According to r2SCAN, the (105) surface of NiGa4Al5 (P4/mmm) (no spin) has an electron work function of 4.22 eV.
At the r2SCAN level, the (331) facet of cubic TaVTc₂ (Fm3̄m) shows an electron work function of 4.32 eV.
At the r2SCAN level, the (113) facet of tetragonal ErPd₅As (P4/mmm) shows an electron work function of 4.54 eV.
According to r²SCAN+rVV10, the (010) facet of orthorhombic K₄AuO (Cmcm) has an electron work function of 2.57 eV.
At the r2SCAN level, the (102) facet of orthorhombic RuIr₂ZnGa₂Ge₂ (Pnna) shows an electron work function of 4.65 eV.
According to r2SCAN, the (202̄1) facet of hexagonal BaPt₅ (P6/mmm) has an electron work function of 4.01 eV.
According to r2SCAN, the (010) surface of TiNb2C3 (Immm) has an electron work function of 3.62 eV.
At the r2SCAN level, the (001) facet of tetragonal Fe₅SiB₂ (I4/mcm) shows an electron work function of 4.69 eV.
At the r²SCAN+rVV10 level, the (102) facet of monoclinic SbTe₄ (P2₁/m) shows an electron work function of 4.62 eV.
At the r²SCAN+rVV10 level, the (100) facet of monoclinic ScIn₄S₇ (C2/m) shows an electron work function of 4.46 eV.
According to r2SCAN, the (118) surface of TiAl3 (I4/mmm) has an electron work function of 4.28 eV.
According to r2SCAN, the (111) surface of LuMgZn2 (Fm-3m) has an electron work function of 3.89 eV.
At the r2SCAN level, the (110) surface of YPd2B2C (I4/mmm) shows an electron work function of 3.86 eV.
At the PBEsol level, the (113) surface of TiNbRu4Ga2 (P4/mmm) shows an electron work function of 4.31 eV.
According to r2SCAN, the (112) facet of tetragonal Au₂Zn₃ (I4/mmm) has an electron work function of 4.40 eV.
At the r²SCAN+rVV10 level, the (001) surface of La2BiTe3 (P-4m2) shows an electron work function of 4.82 eV.
At the r2SCAN level, the (001) facet of tetragonal NiPtAl₂Si₂ (P4̄m2) (without spin polarization) shows an electron work function of 4.34 eV.
According to r2SCAN, the (111) facet of L12 Fe₃Pt (Pm3̄m) has an electron work function of 4.87 eV.
According to r2SCAN, the (10-14) surface of CaNd3Te4 (R-3m) has an electron work function of 3.06 eV.
At the r2SCAN level, the (111) facet of B19 WIr (Pmma) shows an electron work function of 4.94 eV.
According to r2SCAN, the (11-20) surface of Mn2Co4AlSi (R-3m) has an electron work function of 4.81 eV.
According to r2SCAN, the (22̄1) facet of triclinic Sc₇Ti₄N₁₂ (P1̄) has an electron work function of 3.07 eV.
At the r2SCAN level, the (112) facet of orthorhombic BaPbS₃ (Pnma) shows an electron work function of 4.65 eV.
According to r2SCAN, the (101̄4) facet of rhombohedral MgTaN₂ (R3̄m) has an electron work function of 2.50 eV.
According to r²SCAN+rVV10, the (001) surface of Nb2S (P4/nmm) has an electron work function of 4.17 eV.
At the r²SCAN+rVV10 level, the (001) facet of tetragonal WSi₂ (I4/mmm) shows an electron work function of 4.65 eV. As measured, WSi2 (I4/mmm) has a work function of 4.7 eV (300 K).
According to r2SCAN, the (101) facet of orthorhombic RbAu₂Ga (Pmna) has an electron work function of 2.41 eV.
According to r2SCAN, the (202̄1) facet of yuanjiangite (AuSn) has an electron work function of 4.38 eV.
According to r2SCAN, the (202̄1) facet of hexagonal PdPtSi (P6̄2m) has an electron work function of 5.00 eV.
According to r2SCAN, the (100) facet of orthorhombic perovskite CeMnO₃ has an electron work function of 3.59 eV.
According to r2SCAN, the (114) facet of tetragonal PdCdAs (I4/mmm) has an electron work function of 4.53 eV.
According to PBEsol, the (101̄2) facet of hexagonal Sc₂AsTe (P6₃/mmc) has an electron work function of 2.88 eV.